Crystal & System & Theory & Remark & Result \\
\hline
Zr-substituted anatase TiO₂ (1 Zr on Ti sites per 8 formula units) & (001) film at +2% biaxial strain, space group P2, the ideal anatase cell's axes a ≤ b, single domain at 0 K and fixed strain & GGA-PBEsol & the same calculation in r2SCAN+rVV10 missed its lab check; the cell is polar, so this may be a frozen ferroelectric's response & large-signal out-of-plane permittivity over ±1 MV/cm 35.4; induced polarization along the film normal at E = 1 MV/cm 3.05 μC cm⁻²; capacitive energy density at 1 MV/cm (E ⊥ film plane) 1.52 J/cm³ \\
amorphous In-Ga-Zn oxide (In:Ga:Zn = 3:1:1) & O atom (of a hydroxyl; neighbours Zn at 1.97 Å (which has 4 O), Ga at 2.07 Å (5 O), Ga at 2.11 Å (5 O); H at 0.978 Å; 0.98 Å from the defect) at an O vacancy holding two H (charge +2; as one H on metal and a hydroxyl; the missing O was bonded to 1 In and 3 Zn; nearest metals In at 2.0 Å, Zn at 2.1 Å, Zn at 2.3 Å, Zn at 2.8 Å and Zn at 3.1 Å) & LAK on r²SCAN geometries & such values missed their lab check; a learned potential made the glass & ¹⁷O C_Q -6.36 MHz; electric field gradient asymmetry parameter 0.41 \\
bond scission in a free SiCl₂(NCO) molecule to form SiCl₂ and NCO & - & B2GP-PLYP-D3(BJ)//ωB97X-D3(BJ) & not checked against measurements & bond dissociation energy D_0 3.31 eV \\
the reaction CH3* → CH2* + H* on Cu(111) & - & rev-vdW-DF2 & this method missed its lab check & activation barrier relative to the adsorbed reactant 1.39 eV \\